Computed values

Task: estimate the EAM (force field) result for Au4Ti [I4/m, #87] (-1.5% [100] uniaxial strain).
Answer: mean atomic volume 17 Å³ per atom

Task: estimate the OFR2 result for Ga4Te3Se3 [P1].
Answer: mean atomic volume 28 Å³ per atom

Q: What does r2SCAN give for F4Tl2V [I4/mmm, #139] (biaxial ε∥ = +2.4%, (001) plane)?
A: The lattice strain perpendicular to the (001) planes is -2.121 %.

Task: estimate the HISS result for AgPd5Si [P4/mmm, #123] (remark: without LO-TO splitting).
Answer: highest Γ-point phonon frequency 353 cm⁻¹

Q: What does BEEF-vdW give for ordered Mg0.25Hg0.75Te [Amm2, #38] (remark: without LO-TO splitting)?
A: The highest Γ-point phonon frequency is 230 cm⁻¹.

Q: What does rev-vdW-DF2 give for ordered Al0.375In0.625 [Amm2, #38] (remark: doubtful: it includes the strain energy of another functional's geometry)?
A: The enthalpy of mixing ΔH_mix with respect to pure P63/mmc aluminum and P63/mmc indium is 144.1 meV per atom.

Task: estimate the HSE06 result for Na2SiTeO6 [R3].
Answer: electron band mass 0.52 m_e

Q: What does HISS give for CTa2Zr [Cmmm, #65] (biaxial ε∥ = +2%, (001) plane)?
A: The mean atomic volume is 17 Å³ per atom.

Task: estimate the PBEsol+D3(BJ) result for Mg5Se2Te3 [R3m].
Answer: calculated bandgap energy 1.7 eV

Task: estimate the MACE-MPA-0 (machine-learned potential) result for PbPdPt2O6 [Cmmm] (remark: without LO-TO splitting).
Answer: highest Γ-point phonon frequency 566 cm⁻¹

Task: estimate the rVV10 result for Bi2Se6Sr3 [R-3m, #166] (-1.5% [1-100] uniaxial strain).
Answer: mean atomic volume 30 Å³ per atom

Task: estimate the SevenNet-l3i5 (machine-learned potential) result for CHfN3Zr3 [P3m1, #156].
Answer: formation enthalpy -1.5 eV atom⁻¹

In experiments on HgS (P3221), the formation enthalpy is -58.2 kJ/mol (α (cinnabar), 298 K).
Task: estimate the rev-vdW-DF2 result for alpha-mercury sulfide.
Answer: formation enthalpy -0.2 eV atom⁻¹

Q: What does MS-PBEl give for PdTa2 [I4/mcm, #140]?
A: The mean atomic volume is 17 Å³ per atom.

Q: What does r2SCAN give for ordered In0.25Ga0.5Al0.25As [P3m1, #156] (remark: without LO-TO splitting)?
A: The highest Γ-point phonon frequency is 369 cm⁻¹.

Task: estimate the LDA result for InIrRhTi [I-4m2, #119].
Answer: average DOS within approximately ±0.2 eV of the Fermi level 0.302 states/eV per atom and average vF 6.327 10⁵ m/s

Q: What does HSE06 give for Au2Pt [Immm, #71] (same cell size and shape as Rh2Pt)?
A: The lowest zone-center optical phonon frequency (negative if imaginary) is 126.0 cm⁻¹.

Q: What does PBEsol give for AlGa2Zr [P4/mmm, #123]?
A: The formation enthalpy is -0.5 eV atom⁻¹.

Task: estimate the SevenNet-l3i5 (machine-learned potential) result for Al2CuGa [Cmcm, #63].
Answer: bulk modulus B 76 GPa

Task: estimate the HSE06 result for SnB2Se4 [I422].
Answer: calculated minimum direct energy gap 2.662 eV

Q: What does MACE-MPA-0+D3(BJ) (machine-learned potential) give for ordered In0.75Ga0.25Te [R3m, #160]?
A: The bulk modulus B is 19 GPa.

Task: estimate the PBEsol result for BaSr2Y [P4/mmm].
Answer: lowest zone-center optical phonon frequency (negative if imaginary) 45.18 cm⁻¹

Task: estimate the HSE06 result for I3InSn [C2/m, #12].
Answer: lattice parameter a 15.50 Å, unit cell dimension b 4.622 Å, c 12.74 Å, ρ 4.664 g/cm³, average nearest-neighbor distance ⟨dNN⟩ 3.157 Å and β angle of the conventional unit cell 106.6 °

Q: What does HISS+SOC give for BaO8V2Zr [P-3m1, #164]?
A: The mean atomic volume is 17 Å³ per atom.